Simulation summary

r2SCAN+rVV10 predicts that AgCdInPo3 [Cm, No. 8] has a net magnetic moment μ of 0.00 Bohr magnetons per atom.
r2SCAN predicts that Y6FeSb2 [P-62m, No. 189] has a net magnetic moment μ of 0.06 Bohr magnetons per atom.
r2SCAN predicts that Sc5O6 [C2/m, No. 12] has a net magnetic moment μ of 0.00 Bohr magnetons per atom.
r2SCAN gives Eu2MgH6 [P-3m1, No. 164] a net magnetic moment μ of 1.56 Bohr magnetons per atom.
r2SCAN predicts that LaRh2B2 [Fddd, No. 70] has a net magnetic moment μ of 0.00 Bohr magnetons per atom.
r2SCAN+rVV10 gives Ba2MnTe3 [Pnma] a net magnetic moment μ of 0.00 Bohr magnetons per atom.
r2SCAN gives Ti4MoC5 [R-3m, No. 166] a net magnetic moment μ of 0.00 Bohr magnetons per atom.
r2SCAN predicts that Zr4PbC3 [R-3m, No. 166] has a net magnetic moment μ of 0.00 Bohr magnetons per atom.